Simulation summary

* an O vacancy with added 2 H near the interface of amorphous Al2O3 on amorphous In3GaZn2O8, 0.4 Å into the amorphous Al2O3 from interface 1: HSE06 hybrid DFT (remark: one site in one model; the passivant doesn't stay bonded at the defect; this method missed its lab check) isotropic 1H hyperfine parameter at the most spin-polarized atom in charge state +3 1377.0 MHz